DFT results

K2Au2SnTe4 (C222) by WC (remark: doubtful: it includes the strain energy of another functional's geometry) => formation enthalpy -0.3 eV atom⁻¹
Co3GeTe4 (I-42m, no. 121) by DFT (PBEsol) => formation enthalpy 0.1 eV atom⁻¹
Sr2Ni3ZnGe4 (P-4m2, no. 115) by DFT (PBEsol) => average DOS within approximately ±0.2 eV of the Fermi level 0.481 states/eV per atom
Mg3CdHf4Co6 (Pm, no. 6) by MS1 => average DOS within approximately ±0.4 eV of the Fermi level 0.793 states/eV per atom
YUBi2 (P4/mmm) by LDA (VWN) => total magnetic moment per atom 0.7 μB per atom
HfTiZr2Pt2Si6 (Cm, no. 8), in the unit cell of HfTiZr2Ni2Si6 by DFT (PBEsol) => average DOS within approximately ±0.4 eV of the Fermi level 0.581 states/eV per atom
C10H10I2N2Pd (C2/m, no. 12) by PBEsol+DMFT => largest lasting magnetic moment of any d shell in the paramagnetic regime 0.002 μB, largest instantaneous d-shell magnetic moment 0.812 μB
Au8Zn2Al (C2/m, no. 12) by HISS => V/N 17 Å³ per atom
scandium monobismuthide (P213, no. 198) by mBEEF => average DOS within approximately ±0.2 eV of the Fermi level 0.664 states/eV per atom
Sc2SSe2 (Immm) by WC => V/N 22 Å³ per atom
Cs2MoBr5I (I4mm, no. 107), -2.25% biaxial strain parallel to (001) by r2SCAN meta-GGA => total magnetic moment per atom 0.2 μB per atom
KTiF2Cl2 (P4/mmm, no. 123) by DFT-LDA => average DOS within approximately ±0.2 eV of the Fermi level 0.438 states/eV per atom, degree of spin polarisation around EF 97.48 %, maximum local spin moment 0.903 μB